Simulation summary

## aqueous cleavage of the Ti-N bond of Ti(OOH)(OH)2-NHTi(OH)3 (a cluster model of titanium nitride in peroxide) by HF, 3 extra explicit H2O, [etchant] = 1 M, incoming ligand coordinates to the metal first
ωB97M-V/C-PCM//B3LYP-D4 results
remark: this method missed its lab check; the metal has fewer neighbors than in many solids, so may react far more easily than its film; the metal may hold too few waters; ωB97M-V's barriers on metals are below measured ones; forms with a further bridge, which can be much lower, were left out
Gibbs energy barrier at 25 °C (largest rise from the reactants or any minimum reached first): 36.1 kJ/mol
log10 of the Eyring rate per bond in s⁻¹ (25 °C, 1 mol/L of etchant): 6.5

## CH<sub>2</sub>C(C)O adsorbate on Ru(10-15)
RPBE//rev-vdW-DF2 results
remark: the same calculation in rev-vdW-DF2 missed its lab check
formation energy (against CH4(g), H2O(g) and H2(g)): 3.37 eV

## gas-phase reaction ScCp2(NMe2) → ScCp2 + NMe2
ωB97M-V//PBE0-D3(BJ) results
remark: not checked against measurements; unsure, as CCSD(T) disagrees
bond dissociation enthalpy at 298 K: 310.9 kJ/mol
Gibbs energy of reaction at 298 K and 1 bar: 246 kJ/mol
Gibbs energy of reaction at 500 K and 1 bar: 204 kJ/mol
Gibbs energy of reaction at 700 K and 1 bar: 163 kJ/mol

## alpha-quartz silica (P3<sub>2</sub>21), fluorine–fluorine defect pair (F<sub>O</sub>–F<sub>O</sub>), charge +1, spin 1/2, about C1 symmetry, nucleus: F with 2 Si at 1.68 to 1.86 Å, part of the defect, 4.56 Å from the atom with the most spin
r2SCAN on HSE06 geometries results
remark: this charge is never the stable one; in a test radical the isotropic part was over 25% off the all-electron value
isotropic ¹⁹F hyperfine coupling a: 15.9 MHz
axial ¹⁹F hyperfine coupling b (A∥ = a + 2b): 2.25 MHz

## porous organosilicate glass (SiCOH) with two methyl groups to three Si (modelled as Si27C18O45H54), reaction Si-O + NH3 → Si-NH2 + H-O of one molecule with one Si-O bond, at one 1.63 Å bond picked for a low product, with the attacked Si bonded to 3 O and 1 C, and the leaving O to 2 Si at an angle of 138° to the bond
r2SCAN+rVV10 results
remark: this method missed its lab check on reaction energies; the glass is a bond-switching model
free energy of reaction (each gas at 1 bar, 25 °C): 0.68 eV
free energy of reaction (each gas at 1 bar, 400 °C): 1.27 eV
free energy of reaction (each gas at 1 bar, 900 °C): 2.00 eV

## indium phosphide (InP) (F-43m), [210] tensile deformation with full transverse and shear relaxation
r²SCAN results
transverse strain (along [001], at 15% tensile strain): -8.0 %
transverse strain (along [001], at 17.5% tensile strain): -9.8 %
transverse strain (along [001], at 20% tensile strain): -11.8 %
transverse strain (along [001], at 22.5% tensile strain): -13.9 %
transverse strain (along [001], at 25% tensile strain): -16.8 %
transverse strain (along [001], at 26.2% tensile strain): -18.2 %

## isolated Sr⁰–Ta⁰ atom pair, pair energy minus the sum of the isolated-atom energies, lowest state found
scalar-relativistic Hartree-Fock results
remark: not checked against measurements; lacks spin-orbit coupling, which matters here
interaction energy (1.8 Å apart): 10.51 eV
interaction energy (2 Å apart): 5.312 eV
interaction energy (2.2 Å apart): 2.737 eV
interaction energy (2.4 Å apart): 1.381 eV
interaction energy (2.6 Å apart): 0.629 eV

## hydroxylated ZrO<sub>2</sub>(-111) in the monoclinic phase, with 4.5 bridging OH/nm², reaction butanal → C4H7O* + H* (as an enolate), surface cell area 1.33 nm², p = 10 Pa
transition-state theory on ωB97M-V//r2SCAN+rVV10 results
remark: r2SCAN+rVV10 missed its lab check on sticking probabilities; a by-product's leaving isn't counted; includes a rearrangement of the surface; the product can fall back, so it assumes a further step that takes 1 s; with estimated vibrations
log10 of the net rate per site in s⁻¹, ignoring competing reactions (150 °C): -5.5
log10 of the net rate per site in s⁻¹, ignoring competing reactions (250 °C): -7.1
log10 of the net rate per site in s⁻¹, ignoring competing reactions (350 °C): -8.3
log10 of the net rate per site in s⁻¹, ignoring competing reactions (450 °C): -9.2